compound & method & remark & Young–Dupré contact angle [deg] \\
\hline
Bi(0001) in contact with calcium hexaboride-type YB₆(111) & r2SCAN+rVV10 & - & 29 \\
Zn(0001) in contact with Ga₂O₃(010) (β-gallia type) & r2SCAN+rVV10 & this method failed a lab check: a work of adhesion's change between two substrates & 32 \\
Tl(0001) in contact with In₂O₃(0001) (corundum type) & r2SCAN+rVV10 & this method failed a lab check: a work of adhesion's change between two substrates & 23 \\
Sb(0001) on PbF2(110) (fluorite structure) & r2SCAN+rVV10 & this method failed a lab check: a work of adhesion's change between two substrates & 89 \\
Sb(0001) in contact with BN(110) (zinc blende type) & r2SCAN+rVV10 & this method failed its lab check & 81 \\
TiN(001) in contact with Zr-terminated orthorhombic perovskite-type CaZrO₃(010) & r2SCAN+rVV10 & this method failed a lab check: a work of adhesion's change between two substrates & 66 \\
Au(111) in contact with aluminium diboride-type ScB₂(101̄1) & r2SCAN+rVV10 & the work of adhesion missed its lab check & 22 \\
Bi(0001) on ZnO(10−10) (wurtzite structure) & r2SCAN+rVV10 & this method failed a lab check: a work of adhesion's change between two substrates & 55 \\
Au(111) in contact with B-terminated aluminium diboride-type VB₂(0001) & r2SCAN+rVV10 & the work of adhesion missed its lab check & 32 \\
TiN(001) in contact with anti-anatase-type Mo₂N(101) & r2SCAN+rVV10 & - & 57 \\